Computed values

CaZn3Si (Imma) by r2SCAN -> Zn 3d orbital occupancy per atom 10, barycentre of the filled part of the Zn 3d band referenced to the Fermi energy -7.86 eV, Si 3p orbital occupancy per atom 4.2, barycentre of the filled part of the Si 3p band referenced to the Fermi energy -3.17 eV
Sr2TaMoO6 (I4/m) by r²SCAN+U -> magnetization M 0.00 Bohr magnetons per atom
SnIn3Ir (C2/m) by r2SCAN -> mean atomic volume 24.1 Å³/atom
Ga2CuPt4La (R-3m) by r2SCAN -> DOS at the Fermi level 0.33 per eV per atom
EuLiAsS3 (P21/c) by r2SCAN -> S 3p orbital occupancy per atom 4.7, barycentre of the filled part of the S 3p band referenced to the Fermi energy -4.03 eV
AlZn5Au4 (C2/m) by r2SCAN -> elastic tensor component C46 -3.8 GPa
Au3Zn (Cmce) by r2SCAN -> DOS at the Fermi level 0.19 per eV per atom
Sc3YS6 (P21/m) by r²SCAN shifted to the HSE06 gap -> static index of refraction (electronic only) 2.71, high-frequency dielectric constant 7.32, refractive index at 589 nm 3.00, Δn (long-wavelength limit) 0.039, birefringence Δn at 589 nm 0.075, direct absorption edge (α = 1 μm⁻¹) 2.21 eV
CuSe6Br2 (P-1) by r²SCAN+rVV10 -> NN Se–Se separation 2.34 Å, distance between the nearest copper and selenium atoms 2.43 Å, distance between the nearest copper and bromine atoms 2.44 Å
Ga4AgCu (P4/mmm) by r2SCAN -> ρλ figure of merit along the worst transport axis 14.4 ×10⁻¹⁶ Ω m²
CaSO3 (Ama2) by r2SCAN -> electron effective mass along c 1.5 m0, electron effective mass along the a axis 2.6 m0, conduction-band effective mass along b 4.2 m0
Sn2InTe4 (I-42d) by r²SCAN+rVV10 -> spectral reflectance R(λ) at 450 nm 48 %, spectral reflectance R(λ) at 550 nm 37 %, spectral reflectance R(λ) at 633 nm 45 %, spectral reflectance R(λ) at 650 nm 46 %